DFT results

Within DFT (LDA), Mo<sub>2</sub>O<sub>11</sub>Ta<sub>2</sub> (R-3m) is found to have an atomic volume of 14.7 Å³ per atom.
O<sub>4</sub>SeTeY<sub>4</sub> (Cmmm) was studied in DFT (LDA), where its direction-averaged hole mass m<sub>h</sub> (harmonic mean) equals 0.477 m0.
Within PBE+D3(BJ), the point defect Bi<sub>Te</sub> (site 1 of 2) in SSeSn<sub>2</sub>Te<sub>2</sub> (P3m1) (1 in 8) is found to have a lattice constant a of 3.905 angstrom, a cell length c of 12.73 angstrom, an average bond length at the dopant site (3 nearest neighbors) of 2.972 angstrom and a relative change in volume per atom of 2.479 %.
The (100) surface plane of HfN<sub>6</sub>Ti<sub>5</sub> (C2/m) (13.5 Å film) was studied in DFT (r2SCAN), where its E<sub>vac</sub> − E<sub>F</sub> equals 3.06 eV.